Calculated properties

Calculations on V4SiTe8 [F-43m] with r²SCAN+rVV10 yield a sizes of spin moments (with spin-orbit coupling, V) of 2.00 μB, a sizes of spin moments (with spin-orbit coupling, Te) of 0.12 μB and a net spin moment (with spin-orbit coupling) of 7.67 μB per formula unit. Calculations on ZrGeTe3Se [Cmc21] with r²SCAN+rVV10 yield a band centre from the valence band top (filled shells, Te 5s) of -11.03 eV, an electrons per atom (filled shells, Te 5p) of 4.2, a band centre from the valence band top (filled shells, Te 5p) of -2.70 eV, an electrons per atom (filled shells, Se 4p) of 4.3 and a band centre from the valence band top (filled shells, Se 4p) of -3.61 eV. With r2SCAN, we obtain for PdPtGa [Pnma] a resistivity times mean free path along worst axis of 29.7 ×10⁻¹⁶ Ω m². Calculations on SbSeF [P3m1] with r²SCAN+rVV10 yield a mean electron mass of 0.23 m_e.